Computed values

Ga<sub>7</sub>AlAs<sub>8</sub> (F-43m), Ta in an interstitial position, ordered alloy | r²SCAN with HSE06 band edges (remark: a lower state may be missing; spin-orbit coupling matters here, and is left out; less sure for a partly filled d or f shell) | (+2/+1) charge transition level above the VBM 0.77 eV | (+2/+1) charge transition level below the CBM 0.72 eV | (+1/0) charge transition level above the VBM 1.20 eV | (+1/0) charge transition level below the CBM 0.28 eV
perovskite-type SrTiO<sub>3</sub> in which lead replaces 1 of the strontium atoms in 8 formula units, stress-free, space group R3, pseudocubic axes a ≤ b ≤ c | PBEsol on r²SCAN+rVV10 geometries (remark: this method missed its lab check) | optical dielectric constant along the a axis 6.33 | bb component of the electronic dielectric tensor 6.33 | high-frequency dielectric constant along c 6.33
amorphous mixed oxide of indium, gallium and zinc in the atomic proportions 4:1:1, O atom (neighbours In at 2.07 Å (which has 5 O), In at 2.14 Å (4 O), In at 2.20 Å (6 O); 2.36 Å from the defect) at an O vacancy (charge +2; the missing O was bonded to 4 In; nearest metals In at 2.2 Å, In at 2.5 Å, In at 2.5 Å, In at 2.6 Å and In at 3.1 Å), broadening of 1 eV, energy axis shifted so the ZnO peak matches experiment | r²SCAN with half a core hole (remark: such values missed their lab check; a learned potential made the glass) | leading-edge position of the O K-edge XAS at σ<sub>abs</sub> = 0.25 Mb 530.97 eV | O K-edge XAS centroid (528–548 eV) 538.13 eV | location of the 1st of 3 maxima in the O K-edge absorption cross-section 533.8 eV | E<sub>peak</sub> (O K-edge XAS, 2nd of 3 peaks) 536.4 eV | position of the 3rd of 3 oxygen K-edge X-ray absorption peaks 538.7 eV
NO* → N* + O* on D0₂₃-ZrAl<sub>3</sub>(110), Al termination | r²SCAN+rVV10//rev-vdW-DF2 (remark: not checked against measurements) | reaction energy E<sub>rxn</sub>, non-interacting separate adsorbates -3.69 eV
gas-phase ion-pair formation e⁻ + AsMe2(OSiMe3) → AsMe2⁺ + OSiMe3⁻ + e⁻ | ωB97M-V//ωB97X-D3(BJ) (remark: not checked against measurements) | 0 K thermochemical limit for the reaction 8.61 eV
3C-SiC:Mn (F-43m, [Mn] = 1.5×10²¹ cm⁻³, 3.12% of C sites), periodic array of neutral dopants, undoped r2SCAN lattice, site symmetry m, no SOC | r2SCAN (remark: not checked against measurements; another form is close in energy, and other methods may prefer it; the valence band edge is ill-defined) | average energy of the spin-majority Mn d-derived level within the conduction band, referenced to the valence-band maximum 3.44 eV | lower edge of the majority-spin Mn d band in the conduction band relative to the VBM 2.73 eV | top of the majority-spin Mn d level in the conduction band above the valence band edge 4.07 eV | occupancy of the Mn d level in the conduction band, majority spin 0.0 % | localisation on the Mn atom of the majority-spin Mn d band in the conduction band 33 %
dissociation of adsorbed CF<sub>2</sub>O into adsorbed CFO and F on Pt(111) | RPBE//rev-vdW-DF2 (remark: the reactant is unbound in this method, so this means little) | activation barrier relative to the adsorbed reactant 0.92 eV
F on O's site in amorphous In-Ga oxide (In:Ga = 1:5), charge +1, as a fluoride ion, with F bonded to Ga at 1.82 Å, In at 2.25 Å | r2SCAN (remark: a learned potential made the glass) | ω<sub>max</sub> of the defect (harmonic, host fixed) 514 cm^-1 | Bader charge q<sub>Bader</sub> of that F -0.77 e
an extra Ca atom in amorphous Si2N2O, charge 0, mean over cells' lowest sites | r2SCAN (remark: a learned potential made the glass; the guest binds to a flaw of the glass in some cells) | atoms-in-molecules (AIM) charge on Ca 1.58 e | total spin moment M<sub>tot</sub> 0.0 μ_B
MgZn<sub>3</sub>Se<sub>4</sub> (P-43m), Nb incorporated on the Zn sublattice, ordered alloy | HSE06 (remark: less sure for a partly filled d or f shell; a charge may not be stable; the host's gap may be too narrow) | (+3/+2) charge transition level above the VBM 0.07 eV | (+3/+2) charge transition level below the CBM 2.57 eV
molybdenum monophosphide (P-6m2), Cd impurity, element-rich limits at μ<sub>i</sub> = μ<sub>i</sub>(pure element) or where a vacancy formation energy reaches zero, other compounds neglected | RPBE on r²SCAN geometries (remark: the same calculation in r2SCAN missed its lab check; this route is in doubt) | equilibrium activation energy for diffusion by the Mo vacancy mechanism, relative to its most stable site (Mo-rich limit) 6.58 eV | equilibrium E<sub>a</sub> for Mo-vacancy-assisted diffusion from the ground-state site, P-rich 4.26 eV
amorphous mixed oxide of indium, gallium and zinc in the atomic proportions 5:1:6, O atom (of a hydroxyl; neighbours Zn at 2.11 Å (which has 5 O), In at 2.15 Å (5 O); H at 0.968 Å; 0.97 Å from the defect) at interstitial H (charge -1; as a hydroxyl; nearest metals In at 2.7 Å, Zn at 2.7 Å, Ga at 2.8 Å, Zn at 2.8 Å and Zn at 3.3 Å) | HSE06 ΔSCF on r²SCAN geometries (remark: a learned potential made the glass; it may ionize in a larger cell; metals trap two of the electrons, and in HSE06 such forms are almost never as stable as charge +1; without the cell's charged background, about 0.2 eV higher per unit of positive charge) | O 1s core-level shift (CLS) from the mean O binding energy in the pristine film -0.04 eV
Zr at the Σ19 (331)[1-10] symmetric tilt grain boundary in fcc Cu, one solute atom per 1.11 nm² | r2SCAN (remark: not checked against measurements) | surface segregation energy from a substitutional site in bulk Cu, solute at its most stable site on either fracture surface (negative if bound) -0.57 eV
clean GaP(001)-(2×4) mixed-dimer reconstruction, reaction AsH2C(CH3)3(g) → AsHC(CH3)3* + H* (dissociative adsorption; AsHC(CH3)3 goes to the Ga atom and H to the P atom) at the two atoms of one dimer (bare Ga and bare P), simulation box cross-sectional area: 2.36 nm2 | r²SCAN+rVV10 | As–Ga interatomic distance for the new bond in the product structure 2.45 angstrom | H–P interatomic distance for the new bond in the product structure 1.41 angstrom
MoSi2 (I4/mmm), Mo on Si's site | r2SCAN | point-defect relaxation volume from a 300-site supercell calculation 6.6 Å3 | Bader net charge of the molybdenum atom in the antisite defect 0.43 e
initially bare rutile SnO2(110), after adsorbing 6.2 H per nm², removal of one surface atom as H2O(g), 1.29 nm² cell | rev-vdW-DF2//r²SCAN+rVV10 (remark: not checked against measurements; a rebuilt layer, which a real surface needn't reach; an upper bound; electrons probably enter the slab's conduction band, so it's sensitive to the cell and method; sensitive to the slab's thickness) | E<sub>rem</sub>, lowest value among the sites found, any ligands sourced from the surface 1.05 eV
2H-MoS2 (P63/mmc), N on S's site next to Ti on Mo's site, 2H polytype, at the measured lattice, charge -1, Cs symmetry | HSE06 | N-Ti bond distance at the defect site 1.955 angstrom
the reaction (CH3)2NNH2* → CH3N(CH2)NH2* + H* on Mo(110) precovered with 5.3 Br per nm², 1.12 nm² cell | RPBE//rev-vdW-DF2 (remark: any barrier to entering the layer is left out) | apparent activation energy relative to the gas-phase reactant 0.99 eV
alpha-cristobalite SiO<sub>2</sub> (101) surface carrying 4.9 × 10¹⁴ single silanols/cm², band of the O-H stretch of weakly hydrogen-bonded OH bonded to Si (3 modes per cell) at the reacting site after the step O-MoCl4* + BEt3 → O-MoEtCl3* + BEt2Cl (earlier: MoCl5 binds at O-H and loses Cl as HCl), computational cell 1.6 nm² in area | r²SCAN+rVV10 (remark: such values missed their lab check in r2SCAN+rVV10; the product may have lower forms; rough for a hydrogen-bonded group) | Morse-estimated fundamental ν<sub>01</sub> 3553 cm^-1
clean NiAl(110) surface after uptake of 17.3 F atoms/nm², periodic surface cell, 0.92 nm² in area | r²SCAN+rVV10 (remark: a rebuilt layer, which a real surface needn't reach) | average Bader atomic charge before the modification, for lifted surface Al bonded to 3 of the added F 1.76 e | Bader charge after modification (mean), lifted surface Al bonded to 3 added F 2.28 e | mean d(Al–Ni) of intact back bonds before modification (lifted surface Al bearing 3 added F) 2.431 angstrom | mean d(Al–Ni) of intact back bonds after modification (lifted surface Al bearing 3 added F) 2.497 angstrom
reaction ScCp2Cl* → ScCpCl* + (Cp)* on Al/Sc-terminated Al3Sc(111) precovered with 5.4 C2H5 per nm², slab area 2.03 × 10⁻¹⁴ cm² per cell | harmonic transition-state theory on RPBE//rev-vdW-DF2 (remark: the layer rearranges into a higher form than its reference, and a lower one may exist; may be too fast, as any rise to the separated fragments isn't counted; DFT didn't follow the whole path; the reactant is unbound in this method, so this means little) | log10 of the rate constant of the forward reaction in s⁻¹ at 200 °C -25.9 | log10 of the rate constant of the forward reaction in s⁻¹ at 300 °C -19.2 | log10 of the rate constant of the forward reaction in s⁻¹ at 400 °C -14.4
beta-gallium sesquioxide (C2/m), complex of Si incorporated on the Ga sublattice and Ti incorporated on the Ga sublattice, charge +1, spin 1/2, on the Ga site with 4 O at a mean 1.84 Å and the Ga site with 6 O at a mean 2.00 Å, about Cs symmetry, nucleus: Ga with 4 O at 1.83 to 1.87 Å, 3.46 Å from the atom with the most spin, mean of 2 alike | r²SCAN on HSE06 geometries (remark: rough, as it's sensitive to the k-mesh; the isotropic part lacks core polarization; in a test radical the isotropic part was over 25% off the all-electron value) | ⁶⁹Ga isotropic hyperfine coupling 1.15 MHz | axial hyperfine coupling constant b of ⁶⁹Ga (with A∥ = a + 2b) 0.45 MHz
Al(CH₃)Cl₂* fragmentation step giving AlCl₂* + CH₃* on an Rh(100) slab | harmonic transition-state theory on r²SCAN+rVV10//rev-vdW-DF2 (remark: the same calculation in rev-vdW-DF2 missed its lab check on barriers; the saddle is mainly another motion than the bond's breaking) | log10 of the rate constant of the forward reaction in s⁻¹ at 200 °C 12.1 | log10 of the rate constant of the forward reaction in s⁻¹ at 300 °C 12.1 | log10 of the rate constant of the forward reaction in s⁻¹ at 400 °C 12.1 | log10(k<sub>rev</sub>/s⁻¹) at 300 °C, per site at unit coverages 9.8 | log10 of the reactive sticking coefficient at 300 °C 0.0
XeF2 adsorbed on bare wurtzite ZnO(10-10), coverage 0.75 per nm², intact | r²SCAN+rVV10 (remark: at best metastable, as a reacted form is lower in r2SCAN+rVV10) | net QTAIM charge of the adsorbate -0.02 e | vacuum energy level shift on adsorption -0.25 eV